Calculated properties

Formula; Theory; Remark; Result
F-43m BP(111)A on F-43m SiC(111)B, fit 3; r2SCAN+rVV10 with dielectric-dependent hybrid r2SCAN band edges; not checked against measurements; "valence offset (film less substrate) 1.71 eV; conduction offset (film less substrate) 1.11 eV"
film of I4/mmm Ba2HfS4(101) on R3c LiTaO3(11-20); r2SCAN+rVV10 with HSE06 band edges; -; "valence offset (film less substrate) 2.59 eV; conduction offset (film less substrate) -1.03 eV"
film of I-42d CdSiAs2(101) on F-43m CdS(110); r2SCAN+rVV10 with HSE06 band edges; -; "valence offset (film less substrate) 1.16 eV; conduction offset (film less substrate) 0.50 eV"
film of I-42d CuInSe2(110) on F-43m BeTe(110); r2SCAN+rVV10; -; valence offset (film less substrate) 0.14 eV
P4/nmm LaOCl(001) on Pn-3m Cu2O(110); r2SCAN+rVV10 with HSE06 band edges; -; "valence offset (film less substrate) -3.89 eV; conduction offset (film less substrate) -0.24 eV"
film of Fm-3m SrSe(100) on Cm B4C(010); r2SCAN+rVV10 with HSE06 band edges; -; "valence offset (film less substrate) -0.38 eV; conduction offset (film less substrate) -1.22 eV"
Ibam SiS2(010) on I4/mcm Ba3TiS5(001); r2SCAN+rVV10 with HSE06 band edges; -; "valence offset (film less substrate) -2.42 eV; conduction offset (film less substrate) -0.75 eV"
film of P-3m1 La2O2Se(0001) on P63mc InN(0001)A; r2SCAN+rVV10 with HSE06 band edges; -; "valence offset (film less substrate) 0.36 eV; conduction offset (film less substrate) 2.94 eV"
film of Ibam Ba2ZnBi2(110) on P-3m1 SrMg2As2(10-11); r2SCAN+rVV10 with HSE06 band edges; -; "valence offset (film less substrate) 1.50 eV; conduction offset (film less substrate) -0.33 eV"
film of F-43m AgI(110) on F-43m CdTe(110); r2SCAN+rVV10; not checked against measurements; "valence offset (film less substrate) -0.10 eV; conduction offset (film less substrate) 0.52 eV"
film of I-42d CuInS2(110) on F-43m GaAs(110); HSE06 hybrid DFT; -; valence offset (film less substrate) -0.48 eV
film of Ibam SiSe2(110) on C2/m Sb2AsS2(20-1); r2SCAN+rVV10 with HSE06 band edges; -; "valence offset (film less substrate) -1.70 eV; conduction offset (film less substrate) 0.35 eV"